DFT results

aqueous-phase complex formation equilibrium [Cr(H$_2$O)$_6$]³⁺ + C$_2$H$_2$N$_3$⁻ ⇄ [Cr(C$_2$H$_3$N$_3$)(OH)(H$_2$O)$_4$]²⁺ + H$_2$O, ligand, in any protonation state: 1,2,4-triazole by PBE0-D3(BJ)/SMD//B3LYP-D4 with no outer waters (remark: the same calculation in ωB97M-V/SMD missed its lab check; the method's mean absolute error on like measurements is 8.8 log units) → log10 of the binding constant at 25 °C 22.5
[Ru(H2O)6]³⁺(aq) + F⁻(aq) ⇌ [RuF(H2O)5]²⁺(aq) + H2O by PBE0-D3(BJ)/SMD//B3LYP-D4 with no outer waters (remark: the same calculation in ωB97M-V/SMD missed its lab check; the method's mean absolute error on like measurements is 8.8 log units) → log10 of the binding constant at 25 °C 21.7
aqueous-phase complex formation equilibrium [Ga(H$_2$O)$_6$]³⁺ + C$_4$H$_4$NO$_2$⁻ ⇄ [Ga(C$_4$H$_5$NO$_2$)(OH)(H$_2$O)$_4$]²⁺ + H$_2$O, ligand, in any protonation state: succinimidate by r2SCAN-D4/SMD//B3LYP-D4 with 12 explicit outer waters (remark: the same calculation in ωB97M-V/SMD missed its lab check; the method's mean absolute error on like measurements is 1.9 log units; a structure keeps a stray imaginary mode) → log10 of the binding constant at 25 °C 5.4
[PtCl(H2O)3]⁺ + Cl⁻ ⇌ [PtCl2(H2O)2] + H2O in water by LC-ωPBE-D3(BJ)/SMD//B3LYP-D4 with no outer waters (remark: the same calculation in ωB97M-V/SMD missed its lab check; the method's mean absolute error on like measurements is 8.8 log units) → log10 of the binding constant at 25 °C 14.9